First-principles data

1. amorphous SiO2 with 4.1 F per nm², etch step (*O)SiF3 + Cl2(g) → *OCl + SiClF3(g) (Cl2 breaking the last Si-O back bond; once the site has reacted with 1 HF), at a site where one Si atom starts bonded to F at 1.56, F at 1.56, F at 1.57, O at 1.60 Å, 1.45 nm² cell: transition-state theory on RPBE//r2SCAN+rVV10 (remark: r2SCAN+rVV10 missed its lab check on barriers; a lower path may exist; one patch of a glass that a learned potential made; one site of one small amorphous model; the surface is metastable, as it has a lower form) base-10 logarithm of the forward rate per unoccupied site in s⁻¹, from the gas at 1 Torr, 25 °C -58.7, base-10 logarithm of the forward rate per unoccupied site in s⁻¹, from the gas at 1 Torr, 250 °C -32.5, base-10 logarithm of the forward rate per unoccupied site in s⁻¹, from the gas at 1 Torr, 600 °C -18.5